Simulation summary

| crystal | symmetry | system | functional | remark | electron effective mass m* [m_e] |
|---|---|---|---|---|---|
| orthorhombic MoNb₂O₈ | Cmm2 | constrained to the V₂MoO₈ lattice | r2SCAN | - | 0.91 |
| cubic AuO₆ScSr₂ | Fm3̄m | - | PBEsol | doubtful | 0.52 |
| rhombohedral Cd₆S₃Se₂Te | R3m | - | r2SCAN | - | 0.11 |
| IrN2 | P21/c | +1% uniaxial strain along [010], other dimensions held | r2SCAN | - | 1.50 |